DFT results

C15H15AsMoO3Si (P-1); HSE; calculated min. direct gap 2.74 eV; calculated band-gap energy (incl. SOC) 2.73 eV
PaOSI (R3m); HSE; calculated min. direct gap 1.83 eV; calculated band-gap energy (incl. SOC) 1.08 eV; calculated min. direct gap (incl. SOC) 1.28 eV